First-principles data

Calculations on Cs3Lu2Cl9 (R-3c, no. 167) with r²SCAN yield a heat of formation of -2.53 eV atom⁻¹.

Calculations on Sc3As2 (Pnma, no. 62) with r²SCAN yield a shear modulus μ of 56 GPa and a Young's modulus of 139 GPa.

Calculations on the (11-21) surface of Ca6RhCu3Zn2As6 (P-62m) with r²SCAN yield a surface energy of 0.96 J m⁻².

Calculations on Y5Ni10Al2 (Imm2, no. 44) with r²SCAN yield a heat of formation of -0.42 eV atom⁻¹.

Calculations on Tb3NiAlO7 (P63, no. 173) with r2SCAN+U yield a bulk elastic modulus of 129 GPa.

With r²SCAN, we obtain for the (20-1) surface plane of BaCu7HgIn7O16 (C2/m, no. 12) (remark: may be polar) a surface energy of 0.68 J m⁻².

Calculations on theta-Al2O3 (C2/m, no. 12) with r²SCAN yield a mass density of 3.62 g/cm³, a decomposition energy (negative if stable) of 21 meV per atom and an energy of cohesion of 6.43 eV atom⁻¹. Measurements on it find a density of 3600 kg/m³ (θ, approximate value). Measurements on Al2O3 (phase not stated) find a cohesive energy of 3081.9 kJ/mol, or 6.3883 eV per atom (atomization enthalpy from thermochemical formation enthalpies).

Calculations on FeAlSi (I4mm) with r²SCAN (remark: the magnetic order is undecided) yield a highest magnetic moment on any atom of 1.31 Bohr magnetons, a μ0M of 0.00 T, an unsigned degree of spin polarisation at EF of 0.00 % and an energy of the lowest non-ferromagnetic order relative to the ferromagnetic state of -4 meV per magnetic atom.

With r²SCAN, we obtain for MoCoSi (P-62m, no. 189) a bulk elastic modulus of 245 GPa.

With r2SCAN+U, we obtain for ZnNi3O7 (R-3, no. 148) a heat of formation of -0.89 eV atom⁻¹.

With EOM-CCSD, we obtain for cubic perovskite CsCaF3 a F-centre mean absorption energy ⟨E_abs⟩ (EOM-CCSD) of 4.05 eV, a lowest F-center absorption energy (EOM-CCSD) of 3.74 eV and a F-band splitting from EOM-CCSD of 0.92 eV.

With r²SCAN, we obtain for KPb2BiSe4 (R-3m, no. 166) a net magnetic moment μ of 0.00 μ_B/atom.

With r²SCAN, we obtain for Ag3ReO6 (R-3) a shear modulus μ of 29 GPa and a Young's modulus of 81 GPa.

Calculations on AgGaV2O7 (P21/c) with HSE06 yield a cell volume per atom of 14.3 Å³/atom.

With r²SCAN, we obtain for Ba4Ta7O15 (P4/mmm) a bulk elastic modulus of 203 GPa.

With HSE06+D3, we obtain for Tl2S (P63/mmc) a net magnetic moment μ of 0.00 μ_B/atom.